DFT results

We ran r2SCAN-D4//ωB97X-D3(BJ) on dissociative ionization of gaseous SiH2(CF3) by electron impact to give SiH2 + CF3⁺ + 2 e⁻ (remark: not checked against measurements) and found that its reaction threshold energy from thermochemistry at 0 K is 11.88 eV.

When the reaction C2* → 2 C* on Si-terminated tetragonal WSi2(112) is calculated with rev-vdW-DF2 (remark: this method missed its lab check; the surface itself rearranges), the E_TS − E_IS, with the adsorbed reactant as initial state is 1.76 eV.

We ran optB88-vdW//rev-vdW-DF2 on the reaction AlCpI* → AlI* + (Cp)* on Al/Ir-terminated IrAl(110) (remark: this method puts whole depositions too far uphill) and found that its surface reaction energy ΔE, each adsorbate in its own cell is 0.14 eV.

When substitutional magnesium (Mg_Nb) in Nb (space group Im-3m) is calculated with r2SCAN, the point-defect relaxation volume from a 216-site supercell calculation is 1.7 Å3, the nearest defect atom–Nb distance is 2.93 angstrom and the Bader charge of the Mg defect atom is 1.50 e.

We ran CCSD(T)//ωB97X-D3(BJ) on gaseous MoF4Cl (name: chlorotetrafluoromolybdenum) (remark: not checked against measurements) and found that its first adiabatic ionization energy is 9.77 eV, its E(neutral) − E(anion) with both at the neutral equilibrium geometry is 2.72 eV, its electron affinity (adiabatic) is 3.66 eV and its anion VDE is 4.17 eV.

When H2 adsorbed on a full inhibitor layer of benzotriazole (bound by benzotriazole + OH* → C6H4N3* + H2O; 3.6 per nm²) on amorphous Al2O3 film surface with an areal OH density of 7.2/nm² (1.11 nm² supercell, gas pressure 10 Pa) is calculated with transition-state theory on rev-vdW-DF2//r2SCAN+rVV10 (remark: r2SCAN+rVV10 missed its lab check on layers' densities and losses; includes a surface proton's move; one patch of a glass that a learned potential made; the slab has a lower form), the log10 of the equilibrium fractional coverage by the intact molecule at 250 °C, ignoring reactions is -8.1.

We ran rev-vdW-DF2 on atomic C adsorbed on Al-terminated θ-CuAl2(001) and found that its adsorbate net charge from Bader charge analysis is -2.55 e, its adsorption-induced work function change at a coverage of one adsorbate per 1.46 nm² is 0.02 eV and its highest harmonic vibrational frequency of the adsorbate is 488 cm⁻¹.

When a free pair of neutral xenon and bismuth atoms (lowest electronic state found, classical scattering, repulsive part of the potential, vs. center-of-mass energy) is calculated with scalar-relativistic ωB97M-V (remark: not checked against measurements), the transport cross section at 100 eV is 6.66 Å², the transport cross section at 300 eV is 4.21 Å², the transport cross section at 1000 eV is 2.42 Å² and the transport cross section at 3000 eV is 1.34 Å².

We ran HSE06-D3(BJ)//r2SCAN+rVV10 on the etch step (*NH)2(*O)Si(OH) + HCl(g) → (*NH)2(*O)SiCl + H2O(g) (HCl replacing OH) on amorphous Si2N2O terminated with 1.7 NH2, 3.4 OH and 3.4 NH groups per nm² (Si center, neighbors before reaction O (1.62 Å), O (1.66 Å), N (1.70 Å) and N (1.73 Å), scission of the 1.62 Å bond, 1.18 nm² cell) (remark: one patch of a glass that a learned potential made; one site of one small amorphous model; the surface is metastable, as it has a lower form) and found that its calculated energy gap E_g of the thin slab with its surface states prior to the reaction is 5.19 eV, its vacuum-referenced highest occupied eigenvalue of the slab prior to the step is -6.25 eV, its vacuum-referenced lowest unoccupied eigenvalue of the slab prior to the step is -1.06 eV and its calculated energy gap E_g of the thin slab with its surface states at the transition state is 4.96 eV.

We ran HSE06 on tetragonal Hf0.5Zr0.5O2:Ce (P42/nmc, Ce at 12.5% of cations) (no applied stress, one SQS realization with cell contents Hf14Zr14Ce4O64) (remark: not checked against measurements) and found that its calculated E_g (counting any defect levels) is 4.23 eV.

We ran PBEsol on a (110) superlattice of perovskite SrTiO3 and LaAlO3 (1 and 1 cation planes in turn, stress-free, space group Pmma, pseudocubic axes a ≤ b) (remark: the same calculation in r2SCAN+rVV10 missed its lab check; its symmetry isn't settled; omits the quantum motion that keeps real SrTiO3 non-polar) and found that its soft-mode frequency along the a axis is 99 cm⁻¹, its soft TO mode frequency for E ∥ b is 99 cm⁻¹, its soft-mode frequency along the c axis is 149 cm⁻¹, its Δε_soft/ε_ion along a is 0.32, its fractional soft-mode contribution to ε_ion along b is 0.32 and its soft-mode dielectric strength normalised to the sum over all polar phonons (E ∥ c) is 0.60.

We ran scalar-relativistic MP2 on an isolated pair of neutral Ne and Ge atoms (lowest electronic state found, relative to the separate atoms) (remark: not checked against measurements) and found that its pair potential V(r) at r = 1.1 Å is 30.05 eV, its pair potential V(r) at r = 1.2 Å is 18.69 eV, its pair potential V(r) at r = 1.3 Å is 11.90 eV, its pair potential V(r) at r = 1.4 Å is 7.752 eV, its pair potential V(r) at r = 1.5 Å is 5.158 eV and its pair potential V(r) at r = 1.6 Å is 3.492 eV.

When a Zn atom (neighbours O at 1.82, 1.94 and 1.97 Å; nearest metal Ga at 2.67 Å; 1.77 Å from the defect) at an O vacancy (charge +2; the missing O was bonded to 1 Ga and 3 Zn; nearest metals Zn at 1.8 Å, Ga at 2.0 Å, Zn at 2.8 Å, Zn at 2.8 Å and In at 3.5 Å) in low-density amorphous InGaZnO4 (5.24 g/cm³) is calculated with LAK on r2SCAN geometries (remark: such values missed their lab check; a learned potential made the glass; includes a lasting rearrangement of the glass), the ⁶⁷Zn quadrupolar coupling constant C_Q is 49.0 MHz and the EFG asymmetry parameter η is 0.65.

When the gas-phase dissociation Ni(CO)2(PMe3)⁺ → Ni(CO)2 + PMe3⁺ is calculated with ωB97M-V//ωB97X-D3(BJ) (remark: not checked against measurements; the double hybrid and the other functionals disagree), the E_diss at 0 K is 2.85 eV.

When a single S-for-Ni substitution 1.7 Å under the mixed Ni–Si termination of NiSi(111) (lattice constants ordered b < a < c, sulfur displaced from the site upon relaxation) is calculated with r2SCAN+rVV10 on rescaled rev-vdW-DF2 geometries (remark: the same calculation in rev-vdW-DF2 missed its lab check on pure metals; a host atom moved far off its site; metastable, as the impurity lies lower away from the site), the reaction energy for replacing one Ni with S, consuming H2S(g) and forming H2(g) and ferromagnetic Ni(s) is 1.65 eV and the seg. energy (ref. like site at depth 4.0 Å, negative favors this site) is -1.57 eV.

When the reaction TaF2* + H* → TaF* + HF* on Si-terminated TaSi2(10-12) is calculated with rev-vdW-DF2 (remark: the saddle is only one stage's, and another may be higher; DFT didn't follow the whole path), the Ta-F bond length in the transition state (breaking bond) is 2.16 angstrom, the r(F···H) of the newly forming bond in the transition structure is 1.23 angstrom, the imaginary frequency of the transition state (magnitude, rigid slab) is 1009 cm⁻¹, the q_ads(TS), net Bader charge is 0.40 e and the ZPE correction to the forward barrier is -0.09 eV.

We ran ωB97X-D3(BJ) on gaseous SnMe(OH)2⁻ (singlet, anion of: dihydroxo(methyl)tin) and found that its zero-point energy is 1.641 eV.

When the reaction Ru(MeCp)2(g) + 12 O2(g) → Ru(s) + 12 CO2(g) + 7 H2(g) is calculated with ωB97M(2) with measured sublimation enthalpies (remark: the same calculation in ωB97M-V missed its lab check), the enthalpy change of the reaction at 298 K is -49.21 eV.

When the recoil ejection of Ge from the surface of clean Ge(100)-p(2×2) with buckled dimers (kick 25° from the outward normal at a random open azimuth to the Ge atom, which has 3 Ge-Ge bonds to the surface and is outermost, 1.28 nm² cell at 0 K, one trajectory after a recoil of 6.147 eV) is calculated with r2SCAN molecular dynamics, the potential energy change at 14.36 fs is 0.81 eV, the potential energy change at 32.57 fs is 2.54 eV, the potential energy change at 52.31 fs is 3.71 eV, the potential energy change at 81.89 fs is 4.41 eV, the potential energy change at 118.94 fs is 4.86 eV and the potential energy change at 172.85 fs is 5.26 eV.

We ran HSE06 on wurtzite GaN containing 41.7 at.% gadolinium relative to total cations (no applied stress, one SQS realization with cell contents Ga28Gd20N48) (remark: the same calculation in r2SCAN+rVV10 missed its lab check) and found that its optical dielectric constant normal to the c-axis is 5.89 and its electronic contribution-only relative permittivity ε_∞,33, 3 ∥ c is 5.91.

We ran harmonic transition-state theory on optB88-vdW//rev-vdW-DF2 on the reaction cyclo[CH(O)CH2CH2CHCHCH2CH2CH]* + O* → cyclo[CCH(O)CH2CH2CHCHCH2CH2]* + OH* on Ir(111) (remark: the same calculation in rev-vdW-DF2 missed its lab check on barriers) and found that its log10 of the site-normalized forward rate constant in s⁻¹ at unit coverages, 200 °C is 2.9, its log10 of the site-normalized forward rate constant in s⁻¹ at unit coverages, 300 °C is 4.7, its log10 of the site-normalized forward rate constant in s⁻¹ at unit coverages, 400 °C is 6.1 and its log10 of the site-normalized backward rate constant in s⁻¹ at unit coverages, 300 °C is 3.2.

When the reaction Zn* + 2 F* + HCOOH(g) → Zn vacancy + ZnF(HCOO)(g) + HF(g) at a top Zn atom (originally bonded to 5 F) on (110) ZnF2 (periodic surface cell, 1.65 nm² in area) is calculated with rev-vdW-DF2//r2SCAN+rVV10 (remark: r2SCAN+rVV10 missed its lab check on which materials etch), the overall reaction energy per atom removed is 3.00 eV.

When the gas-phase dissociation GeH3F → GeH2F + H is calculated with CCSD(T)//ωB97X-D3(BJ) (remark: not checked against measurements), the bond strength (BDE, 0 K) is 3.63 eV.

When the reaction O-H* + MoO2(acac)2 → O-MoO(OH)(acac)2* (MoO2(acac)2 = bis(acetylacetonato)dioxomolybdenum) on β-Si3N4(0001) surface with OH and NH densities of 6.0 and 6.0 nm⁻², respectively (1.50 nm² of surface per supercell) is calculated with rev-vdW-DF2//r2SCAN+rVV10 (remark: not checked against measurements; the slab has a lower form), the energy of the adsorbed products relative to the separated reactants is -0.49 eV.